First-principles data

monoclinic Hf3ZrCN3 in Cm, no. 8 | r²SCAN | DOS near E_F (about ±0.4 eV): 0.256 states/eV per atom
tetragonal Zr2PtCu in P4/mmm, no. 123, (110) surface plane, 7.0 Å slab | PET-OMAD-S (machine-learned potential) | E_surf: 1.58 J m⁻²
monoclinic MgZn4O5 in Cm, no. 8, neutral Zn vacancy (V_Zn) (site 3 of 4), 30-site supercell, all Δμ = 0 relative to the elemental phases | DFT-LDA (remark: doubtful: it includes the strain energy of another functional's geometry) | energy of formation: 6.34 eV
orthorhombic CoSBr in Pmmn, no. 59 | vdW-DF-cx | DOS near E_F (about ±0.2 eV): 0.295 states/eV per atom